Computed values

Ba3WO6 [Fm-3m]
functional: HSE06 hybrid DFT
cell parameter a: 8.837 Å
ρ: 6.658 g/cm3
average nearest-neighbor distance: 2.220 Å
minimum distance from W to its nearest neighbors: 1.917 Å
longest W–X distance (X = first-shell neighbor): 1.917 Å